First-principles data

[WC] monoclinic PbNbP2O8 (C2/m), on the lattice of BaNbP2O8 (remark: doubtful: a missing or small moment may come from starting with too little spin, or none): density of states within about 0.4 eV of the Fermi energy = 0.436 states/eV per atom
[DFT (PBEsol)] BaMnNiAs2 (F222): density of states within about 0.4 eV of the Fermi energy = 0.718 states/eV per atom, spin polarisation in the vicinity of the Fermi level = 19.67 %, largest atomic spin magnetic moment = 2.861 μ_B
[DFT (PBEsol)] orthorhombic Zr4Ag3AuZn4 (Imm2): density of states within about 0.4 eV of the Fermi energy = 0.532 states/eV per atom, polycrystalline shear modulus in the Voigt-Reuss-Hill approximation = 50.10 GPa, Young's modulus (Voigt–Reuss–Hill average) = 132.3 GPa, highest zone-center phonon frequency of the computed cell = 233.7 1/cm, mixing energy relative to ZrAgZn and ZrAuZn in the P-6m2 structure = -1.056 meV atom⁻¹, VRH Poisson's ratio = 0.321
[DFT (PBEsol)] NbMo2W (P4/mmm): density of states within about 0.4 eV of the Fermi energy = 0.496 states/eV per atom, highest zone-center phonon frequency of the computed cell = 278.8 1/cm, mixing energy relative to NbW3 and NbMo3 in the P4/mmm structure = -23.02 meV atom⁻¹
[PBEsol+D3(BJ)] SbN2SeS (C2/m): density of states within about 0.4 eV of the Fermi energy = 0.305 states/eV per atom
[AM05] trigonal HfTa3Nb2C6 (P3m1): density of states within about 0.4 eV of the Fermi energy = 0.306 states/eV per atom
[DFT (PBEsol)] monoclinic Y2AgF8 (C2/m): density of states within about 0.4 eV of the Fermi energy = 0.225 states/eV per atom, polycrystalline shear modulus in the Voigt-Reuss-Hill approximation = 28.03 GPa, Young's modulus (Voigt–Reuss–Hill average) = 72.01 GPa, VRH Poisson's ratio = 0.284, polycrystalline longitudinal sound velocity = 4.517 km s⁻¹, polycrystalline shear wave velocity = 2.479 km s⁻¹
[HISS] monoclinic Co2CuAl2 (Cm): density of states within about 0.4 eV of the Fermi energy = 0.232 states/eV per atom, spin polarisation in the vicinity of the Fermi level = -1.71 %, largest atomic spin magnetic moment = 1.920 μ_B